Calculated properties

Compound; Space group; Method; Result
cubic pyrochlore cadmium pyroniobate; -; r²SCAN; calculated band gap 2.57 eV
tetragonal HgAu2O4; I41/a; DD-r2SCANH with spin-orbit coupling; calculated band gap 2.09 eV
tetragonal Yb6Ni3Al7O24; I41/a; r2SCAN+U; volume 10.7 Å³/atom
TlLuF4; R-3m; PBE; "density 7.30 g/cm³; energy above competing phases 9 meV/atom; cohesive energy 5.05 eV/atom"